Computed values

When Se1 Te1 Tl1 Y1 [No. 187] is calculated with BEEF-vdW, the electron effective mass m* is 0.44 m0.
We ran PBEsol+DMFT on Ge1 Ni1 Pr1 [No. 194] and found that its largest screened d-shell local moment in the paramagnetic phase is 0.110 μB, its largest instantaneous d-shell magnetic moment is 1.022 μB and its quasiparticle mass enhancement 1/Z is 1.218.